First-principles data

rhombohedral Fe2AsCl (R3m)
functional: GGA-PBEsol
calculated band gap E_g: 0.00 eV